Relaxed structures from a DFT study of Sr on Hf's site next to a vacancy of O in HfO2 (Pca21)

They can include metastable forms and reference structures, such as a clean host or a free molecule. Learned potentials proposed many of the starting structures, and made any amorphous part.

A periodic cell (Hf47O95Sr, charge -2), relaxed in DD-r2SCAN (21.2% exact exchange):
143
Lattice="-5.2256 -10.0338 5.043 -5.2256 5.0169 -10.086 5.2256 -5.0169 -10.086" pbc="T T T"
Hf -0.172 -1.157 -17.662
O -1.389 -4.819 -16.395
O -1.388 0.209 -16.358
O -0.697 -2.153 -15.815
Hf -2.429 -6.181 -15.13
Hf 0.174 -3.847 -15.127
Hf -2.441 -1.169 -15.121
O -3.84 -5.215 -13.869
O -1.214 -4.802 -13.857
O -3.829 -0.192 -13.866
O -1.225 0.204 -13.857
O -1.908 -7.178 -13.317
O -4.537 -2.87 -13.306
O 0.679 -2.863 -13.304
O -1.931 -2.148 -13.296
O -4.483 -7.844 -12.988
Hf -2.802 -8.877 -12.589
Hf -5.417 -6.169 -12.59
Hf -0.179 -6.188 -12.605
Hf -2.788 -3.853 -12.604
Hf 2.441 -3.849 -12.603
Hf -0.174 -1.161 -12.613
Hf -2.787 1.177 -12.587
O -1.383 -9.842 -11.353
O 3.689 -4.989 -11.434
O -4.013 -10.242 -11.314
O -4.012 -5.211 -11.336
O 1.155 -5.187 -11.343
O -1.42 -4.827 -11.343
O -4.01 -0.207 -11.347
O -1.395 0.188 -11.346
O -0.693 -7.169 -10.778
O -3.306 -2.865 -10.782
O 1.968 -2.872 -10.774
O -5.913 -2.165 -10.806
O -0.684 -2.153 -10.791
O -5.93 -7.138 -10.74
O -3.287 2.112 -10.74
O -3.252 -7.934 -10.649
Hf -2.455 -11.188 -10.094
Hf -5.063 -8.851 -10.09
Hf 0.17 -8.88 -10.093
Hf -2.448 -6.191 -10.07
Hf 2.757 -6.212 -10.063
Hf -5.065 -3.852 -10.076
Hf 0.157 -3.852 -10.081
Hf -2.443 -1.169 -10.085
Hf -5.055 1.163 -10.069
O -3.855 -10.237 -8.817
O -1.254 -9.808 -8.842
O -3.839 -5.213 -8.822
O 1.334 -5.234 -8.828
O -6.447 -4.83 -8.826
O -1.231 -4.813 -8.825
O -3.822 -0.214 -8.821
O -6.429 0.164 -8.828
O -1.222 0.192 -8.833
O 3.857 -4.94 -8.737
O -1.943 -12.175 -8.288
O 0.681 -7.882 -8.27
O 3.321 -7.258 -8.276
O -4.52 -2.868 -8.267
O 0.711 -2.858 -8.275
O -7.111 -2.177 -8.307
O -1.908 -2.162 -8.276
O -4.562 -7.88 -8.24
O -7.164 -7.161 -8.246
O -1.931 -7.137 -8.224
O -4.539 2.131 -8.244
Hf -0.232 -11.196 -7.557
Hf -2.806 -8.852 -7.585
Hf 2.433 -8.89 -7.561
Hf -0.172 -6.19 -7.556
Hf -2.777 -3.853 -7.562
Hf 2.446 -3.875 -7.58
Hf -5.387 -1.177 -7.559
Hf -0.162 -1.163 -7.574
Hf -2.783 1.173 -7.565
Hf -5.407 -6.175 -7.55
Hf -8.024 -3.85 -7.548
O -9.12 -5.329 -6.383
O -4.02 -10.214 -6.31
O 1.198 -10.214 -6.316
O -1.42 -9.789 -6.331
O -3.991 -5.213 -6.308
O 1.228 -5.211 -6.303
O -6.577 -4.786 -6.303
O -1.382 -4.817 -6.304
O -3.996 -0.19 -6.306
O -1.388 0.194 -6.315
O -8.406 -2.769 -5.855
O -3.291 -2.865 -5.755
O -0.684 -2.154 -5.762
O -3.316 -7.872 -5.74
O 1.913 -7.879 -5.738
O -5.932 -7.16 -5.743
O -0.686 -7.167 -5.724
O 1.923 -2.855 -5.749
O -5.853 -2.113 -5.72
O -3.305 2.15 -5.736
Sr 0.001 -13.685 -5.058
Hf -2.44 -11.174 -5.08
Hf 0.16 -8.89 -5.045
Hf -5.067 -8.85 -5.043
Hf -2.437 -6.186 -5.044
Hf -7.709 -6.147 -5.045
Hf -5.054 -3.843 -5.043
Hf 0.177 -3.837 -5.035
Hf -2.434 -1.169 -5.041
O -3.849 -10.213 -3.778
O -1.259 -9.802 -3.784
O -3.825 -5.203 -3.795
O -6.44 -4.825 -3.794
O -1.209 -4.831 -3.79
O -3.831 -0.205 -3.782
O -1.223 0.202 -3.8
O -9.028 -5.267 -3.707
O -1.872 -12.234 -3.307
O -1.902 -2.191 -3.271
O -4.53 -7.865 -3.234
O -7.132 -7.187 -3.211
O -1.93 -7.156 -3.215
O -4.528 -2.864 -3.218
O 0.696 -2.865 -3.217
Hf -2.795 -8.86 -2.525
Hf -5.407 -6.181 -2.53
Hf -0.168 -6.189 -2.525
Hf -2.778 -3.852 -2.529
Hf -0.167 -1.154 -2.492
O -4.01 -10.223 -1.275
O -1.412 -9.831 -1.257
O -4.008 -5.222 -1.278
O -1.394 -4.83 -1.267
O -3.316 -7.876 -0.7
O -5.928 -7.164 -0.704
O -3.322 -2.873 -0.727
O -0.69 -2.185 -0.693
Hf -2.46 -11.194 0.017
Hf -5.064 -8.86 0.003
Hf -2.435 -6.19 0
O -3.855 -10.209 1.222
O -3.811 -5.191 1.231
O -4.564 -7.88 1.845

A periodic cell (Hf47O95Sr), relaxed in r2SCAN:
143
Lattice="-5.2462 -10.0603 5.0588 -5.2462 5.0301 -10.1176 5.2462 -5.0301 -10.1176" pbc="T T T"
Hf -0.168 -1.156 -17.713
O -1.41 -4.837 -16.446
O -1.394 0.213 -16.406
O -0.704 -2.167 -15.873
Hf -2.419 -6.21 -15.17
Hf 0.168 -3.86 -15.185
Hf -2.441 -1.179 -15.17
O -3.865 -5.252 -13.914
O -1.216 -4.806 -13.9
O -3.832 -0.196 -13.911
O -1.215 0.197 -13.896
O -1.908 -7.194 -13.357
O -4.558 -2.884 -13.366
O 0.698 -2.861 -13.359
O -1.937 -2.159 -13.335
O -4.496 -7.839 -13.04
Hf -0.176 -6.196 -12.656
Hf 2.447 -3.873 -12.696
Hf -2.815 -8.889 -12.624
Hf -5.432 -6.175 -12.582
Hf -2.795 -3.866 -12.644
Hf -0.179 -1.17 -12.647
Hf -2.797 1.18 -12.625
O 3.721 -4.964 -11.48
O -1.399 -9.861 -11.374
O -4.029 -5.216 -11.36
O 1.173 -5.179 -11.389
O -1.425 -4.83 -11.377
O -4.03 -0.202 -11.381
O -1.421 0.19 -11.37
O -4.031 -10.273 -11.33
O -5.953 -7.164 -10.767
O -0.693 -7.164 -10.82
O -3.319 -2.865 -10.826
O 2.094 -2.854 -10.848
O -5.936 -2.175 -10.85
O -0.662 -2.163 -10.821
O -3.299 2.131 -10.777
O -3.272 -7.94 -10.691
Hf 0.179 -8.854 -10.177
Hf -2.472 -11.228 -10.112
Hf -5.072 -8.877 -10.105
Hf -2.46 -6.204 -10.099
Hf 2.783 -6.21 -10.114
Hf -5.08 -3.854 -10.094
Hf 0.162 -3.871 -10.119
Hf -2.457 -1.175 -10.116
Hf -5.07 1.177 -10.105
O -1.238 -9.787 -8.868
O 1.351 -5.24 -8.857
O -1.212 -4.826 -8.853
O -3.843 -0.218 -8.851
O -6.466 0.179 -8.861
O -3.835 -10.266 -8.803
O -3.845 -5.231 -8.841
O 3.887 -4.948 -8.77
O -6.466 -4.84 -8.846
O -1.239 0.192 -8.845
O 0.779 -2.801 -8.368
O -1.877 -12.221 -8.279
O 0.694 -7.915 -8.314
O 3.33 -7.266 -8.301
O -7.177 -7.19 -8.277
O -1.944 -7.178 -8.253
O -4.535 -2.876 -8.288
O -7.148 -2.175 -8.34
O -1.909 -2.185 -8.303
O -4.559 2.143 -8.269
O -4.543 -7.918 -8.23
Hf -0.118 -11.122 -7.786
Hf -2.817 -8.885 -7.556
Hf 2.459 -8.888 -7.583
Hf -5.428 -6.189 -7.58
Hf -0.175 -6.225 -7.594
Hf -8.042 -3.859 -7.563
Hf -2.786 -3.874 -7.577
Hf 2.461 -3.902 -7.609
Hf -5.413 -1.178 -7.589
Hf -0.196 -1.174 -7.572
Hf -2.804 1.176 -7.591
O -9.166 -5.326 -6.388
O 1.154 -10.291 -6.344
O -4.091 -10.227 -6.283
O -1.395 -10.232 -6.299
O -4.004 -5.255 -6.319
O 1.23 -5.243 -6.327
O -1.382 -4.866 -6.322
O -6.605 -4.795 -6.318
O -4.024 -0.191 -6.328
O -1.405 0.198 -6.323
O -8.468 -2.768 -5.86
O 1.919 -7.924 -5.752
O -0.73 -7.292 -5.806
O -5.954 -7.162 -5.76
O -3.303 -2.889 -5.77
O 1.929 -2.853 -5.804
O -0.698 -2.183 -5.793
O -3.294 -7.955 -5.712
O -5.879 -2.129 -5.742
O -3.309 2.155 -5.741
Sr -0.006 -13.708 -5.063
Hf -2.451 -6.208 -5.058
Hf -7.75 -6.149 -5.054
Hf -5.073 -3.862 -5.056
Hf 0.19 -3.856 -5.056
Hf -2.452 -1.186 -5.06
Hf 0.17 -8.925 -5.035
Hf -5.143 -8.836 -5.038
Hf -2.66 -11.16 -4.946
O -1.29 -9.842 -3.793
O -3.835 -5.223 -3.807
O -1.201 -4.856 -3.815
O -6.47 -4.83 -3.796
O -3.855 -0.219 -3.806
O -1.226 0.192 -3.818
O -3.912 -10.202 -3.736
O -9.081 -5.254 -3.721
O -1.809 -12.295 -3.402
O -1.905 -2.195 -3.283
O -4.559 -7.87 -3.219
O -7.164 -7.203 -3.21
O -1.93 -7.17 -3.217
O -4.547 -2.874 -3.222
O 0.709 -2.862 -3.247
Hf -2.781 -3.861 -2.551
Hf -2.81 -8.836 -2.49
Hf -5.435 -6.18 -2.525
Hf -0.152 -6.195 -2.537
Hf -0.158 -1.154 -2.501
O -4.044 -10.247 -1.26
O -4.016 -5.223 -1.285
O -1.387 -4.83 -1.282
O -1.432 -9.859 -1.245
O -3.331 -7.887 -0.68
O -5.93 -7.154 -0.656
O -3.325 -2.864 -0.739
O -0.69 -2.175 -0.695
Hf -2.48 -11.225 0.027
Hf -5.095 -8.891 0.006
Hf -2.412 -6.2 -0.023
O -3.862 -10.217 1.241
O -3.84 -5.215 1.215
O -4.591 -7.895 1.896

A periodic cell (Hf47O95Sr, charge -1, net moment 1 μB), relaxed in r2SCAN:
143
Lattice="-5.2462 -10.0603 5.0588 -5.2462 5.0301 -10.1176 5.2462 -5.0301 -10.1176" pbc="T T T"
Hf -0.17 -1.158 -17.716
O -1.407 -4.834 -16.445
O -1.393 0.215 -16.407
O -0.7 -2.162 -15.869
Hf -2.431 -6.202 -15.172
Hf 0.17 -3.858 -15.182
Hf -2.444 -1.17 -15.171
O -3.856 -5.239 -13.909
O -1.215 -4.81 -13.899
O -3.836 -0.193 -13.909
O -1.22 0.203 -13.897
O -1.912 -7.199 -13.36
O -4.555 -2.877 -13.353
O 0.688 -2.866 -13.354
O -1.938 -2.156 -13.337
O -4.497 -7.85 -13.038
Hf -0.179 -6.202 -12.651
Hf 2.444 -3.872 -12.673
Hf -0.178 -1.167 -12.652
Hf -2.814 -8.898 -12.627
Hf -5.432 -6.181 -12.603
Hf -2.797 -3.864 -12.644
Hf -2.799 1.182 -12.626
O 3.709 -4.98 -11.475
O -1.396 -9.867 -11.381
O -4.029 -5.22 -11.362
O 1.165 -5.192 -11.384
O -1.426 -4.836 -11.378
O -4.031 -0.204 -11.379
O -1.412 0.191 -11.376
O -4.03 -10.273 -11.339
O -5.95 -7.159 -10.768
O -0.694 -7.181 -10.816
O -3.317 -2.867 -10.819
O 2.027 -2.865 -10.825
O -5.937 -2.172 -10.845
O -0.675 -2.161 -10.823
O -3.3 2.125 -10.774
O -3.267 -7.947 -10.687
Hf -2.468 -11.224 -10.117
Hf -5.076 -8.875 -10.113
Hf 0.173 -8.881 -10.149
Hf -2.457 -6.204 -10.101
Hf 2.777 -6.22 -10.105
Hf -5.081 -3.855 -10.101
Hf 0.163 -3.863 -10.117
Hf -2.453 -1.172 -10.117
Hf -5.073 1.172 -10.103
O -1.242 -9.82 -8.873
O 1.349 -5.247 -8.857
O -6.468 -4.84 -8.851
O -1.222 -4.824 -8.854
O -6.462 0.173 -8.857
O -1.22 0.19 -8.853
O -3.85 -10.263 -8.825
O -3.847 -5.229 -8.843
O 3.883 -4.95 -8.768
O -3.836 -0.215 -8.849
O -1.92 -12.207 -8.274
O 0.686 -7.911 -8.301
O 3.33 -7.273 -8.3
O -7.188 -7.183 -8.274
O -1.938 -7.166 -8.251
O -4.537 -2.874 -8.29
O 0.736 -2.846 -8.323
O -7.142 -2.182 -8.338
O -1.915 -2.174 -8.301
O -4.558 2.14 -8.268
O -4.568 -7.905 -8.25
Hf -0.168 -11.171 -7.677
Hf -2.813 -8.877 -7.588
Hf 2.447 -8.901 -7.583
Hf -5.429 -6.189 -7.579
Hf -0.171 -6.209 -7.589
Hf -8.052 -3.86 -7.573
Hf -2.788 -3.867 -7.583
Hf 2.46 -3.891 -7.609
Hf -5.413 -1.179 -7.586
Hf -0.176 -1.175 -7.588
Hf -2.797 1.175 -7.59
O -9.164 -5.334 -6.397
O 1.171 -10.256 -6.326
O -4.063 -10.236 -6.308
O -1.426 -9.943 -6.338
O -4.009 -5.239 -6.321
O 1.232 -5.232 -6.324
O -6.608 -4.795 -6.319
O -1.386 -4.839 -6.324
O -4.021 -0.191 -6.326
O -1.401 0.194 -6.331
O -8.454 -2.766 -5.877
O 1.924 -7.905 -5.754
O -5.954 -7.172 -5.761
O -0.701 -7.216 -5.766
O -3.303 -2.88 -5.771
O 1.932 -2.858 -5.782
O -0.69 -2.168 -5.785
O -3.312 -7.916 -5.738
O -5.877 -2.124 -5.739
O -3.311 2.153 -5.743
Sr -0.006 -13.707 -5.075
Hf -5.112 -8.853 -5.054
Hf -7.745 -6.155 -5.061
Hf -2.448 -6.201 -5.062
Hf -5.074 -3.858 -5.058
Hf 0.184 -3.851 -5.055
Hf -2.448 -1.179 -5.061
Hf -2.541 -11.165 -5.039
Hf 0.166 -8.901 -5.049
O -3.861 -10.24 -3.779
O -1.257 -9.844 -3.8
O -3.837 -5.225 -3.802
O -6.464 -4.836 -3.8
O -1.207 -4.846 -3.806
O -3.851 -0.215 -3.8
O -1.228 0.203 -3.816
O -9.069 -5.268 -3.72
O -1.85 -12.278 -3.352
O -1.911 -2.194 -3.28
O -4.554 -7.89 -3.231
O -7.161 -7.207 -3.216
O -1.931 -7.178 -3.227
O -4.547 -2.874 -3.223
O 0.7 -2.867 -3.234
Hf -2.803 -8.864 -2.517
Hf -5.432 -6.194 -2.532
Hf -0.162 -6.198 -2.535
Hf -2.786 -3.861 -2.543
Hf -0.164 -1.154 -2.503
O -4.035 -10.25 -1.278
O -1.425 -9.856 -1.255
O -4.023 -5.233 -1.276
O -1.398 -4.837 -1.273
O -3.327 -7.893 -0.701
O -5.944 -7.174 -0.682
O -3.328 -2.876 -0.727
O -0.69 -2.182 -0.695
Hf -2.472 -11.225 0.019
Hf -5.087 -8.89 -0.002
Hf -2.432 -6.206 -0.009
O -3.867 -10.233 1.229
O -3.843 -5.229 1.244
O -4.582 -7.899 1.854

A periodic cell (Hf47O95Sr, charge -2), relaxed in r2SCAN:
143
Lattice="-5.2462 -10.0603 5.0588 -5.2462 5.0301 -10.1176 5.2462 -5.0301 -10.1176" pbc="T T T"
Hf -0.174 -1.16 -17.719
O -1.398 -4.83 -16.444
O -1.397 0.211 -16.407
O -0.698 -2.16 -15.864
Hf -2.438 -6.198 -15.179
Hf 0.175 -3.858 -15.176
Hf -2.45 -1.174 -15.171
O -3.851 -5.23 -13.911
O -1.214 -4.813 -13.898
O -3.839 -0.194 -13.907
O -1.225 0.206 -13.898
O -1.917 -7.198 -13.36
O -4.556 -2.877 -13.347
O 0.682 -2.871 -13.344
O -1.94 -2.155 -13.337
O -4.5 -7.861 -13.032
Hf -0.175 -1.164 -12.655
Hf -2.815 -8.899 -12.631
Hf -5.441 -6.184 -12.634
Hf -0.18 -6.205 -12.647
Hf -2.8 -3.864 -12.645
Hf 2.451 -3.858 -12.645
Hf -2.799 1.18 -12.629
O 3.701 -5.001 -11.468
O -1.393 -9.865 -11.388
O -4.032 -5.227 -11.371
O 1.156 -5.201 -11.377
O -1.429 -4.837 -11.377
O -4.03 -0.209 -11.38
O -1.406 0.19 -11.379
O -4.033 -10.271 -11.348
O -5.952 -7.158 -10.775
O -0.694 -7.189 -10.812
O -3.317 -2.872 -10.816
O 1.985 -2.878 -10.808
O -5.934 -2.172 -10.84
O -0.683 -2.16 -10.823
O -3.298 2.118 -10.772
O -3.266 -7.953 -10.684
Hf -2.464 -11.217 -10.129
Hf -5.083 -8.874 -10.123
Hf 0.171 -8.902 -10.13
Hf -2.457 -6.208 -10.103
Hf 2.768 -6.229 -10.096
Hf -5.084 -3.863 -10.111
Hf 0.157 -3.862 -10.114
Hf -2.452 -1.172 -10.119
Hf -5.073 1.166 -10.103
O -1.254 -9.829 -8.871
O 1.343 -5.25 -8.854
O -6.467 -4.842 -8.852
O -1.231 -4.824 -8.851
O -6.451 0.167 -8.854
O -1.223 0.195 -8.859
O -3.865 -10.267 -8.842
O -3.849 -5.229 -8.848
O 3.877 -4.95 -8.763
O -3.833 -0.217 -8.846
O -1.951 -12.204 -8.309
O -4.58 -7.9 -8.265
O 0.683 -7.904 -8.297
O 3.331 -7.277 -8.299
O -7.193 -7.181 -8.272
O -4.539 -2.876 -8.293
O 0.713 -2.864 -8.301
O -7.141 -2.183 -8.333
O -1.917 -2.169 -8.301
O -4.558 2.137 -8.269
O -1.94 -7.158 -8.25
Hf -0.229 -11.22 -7.591
Hf -2.818 -8.877 -7.61
Hf 2.442 -8.915 -7.587
Hf -5.429 -6.192 -7.576
Hf -0.174 -6.208 -7.582
Hf -8.055 -3.86 -7.575
Hf -2.789 -3.863 -7.588
Hf 2.454 -3.887 -7.605
Hf -5.408 -1.181 -7.585
Hf -0.163 -1.166 -7.599
Hf -2.795 1.176 -7.591
O -1.431 -9.821 -6.35
O -9.16 -5.345 -6.401
O -4.041 -10.242 -6.327
O 1.2 -10.245 -6.336
O -4.011 -5.229 -6.326
O 1.228 -5.227 -6.32
O -6.607 -4.796 -6.321
O -1.391 -4.829 -6.321
O -4.016 -0.192 -6.323
O -1.397 0.197 -6.332
O -8.438 -2.776 -5.874
O -3.327 -7.893 -5.756
O 1.921 -7.9 -5.755
O -5.955 -7.179 -5.761
O -3.302 -2.872 -5.773
O 1.932 -2.863 -5.765
O -0.685 -2.16 -5.78
O -3.316 2.156 -5.751
O -0.688 -7.191 -5.743
O -5.875 -2.121 -5.739
Sr -0.002 -13.716 -5.079
Hf -2.454 -11.201 -5.092
Hf -5.088 -8.872 -5.061
Hf 0.161 -8.918 -5.063
Hf -7.74 -6.161 -5.065
Hf -2.446 -6.204 -5.062
Hf -5.073 -3.854 -5.062
Hf 0.179 -3.847 -5.053
Hf -2.443 -1.172 -5.058
O -3.861 -10.242 -3.787
O -1.265 -9.819 -3.793
O -3.836 -5.218 -3.806
O -6.462 -4.836 -3.805
O -1.208 -4.842 -3.8
O -3.842 -0.209 -3.792
O -1.223 0.205 -3.809
O -9.062 -5.28 -3.72
O -1.884 -12.266 -3.313
O -1.911 -2.198 -3.281
O -4.55 -7.884 -3.243
O -7.163 -7.206 -3.218
O -1.94 -7.173 -3.222
O -4.547 -2.871 -3.227
O 0.696 -2.872 -3.225
Hf -2.808 -8.882 -2.534
Hf -5.43 -6.196 -2.54
Hf -0.169 -6.206 -2.536
Hf -2.789 -3.862 -2.54
Hf -0.167 -1.157 -2.501
O -4.03 -10.252 -1.277
O -1.421 -9.855 -1.259
O -4.028 -5.238 -1.281
O -1.403 -4.839 -1.269
O -3.327 -7.896 -0.699
O -5.949 -7.182 -0.702
O -3.332 -2.88 -0.73
O -0.69 -2.19 -0.692
Hf -2.468 -11.225 0.014
Hf -5.083 -8.884 0.001
Hf -2.443 -6.206 -0.003
O -3.865 -10.237 1.227
O -3.825 -5.21 1.236
O -4.585 -7.901 1.856
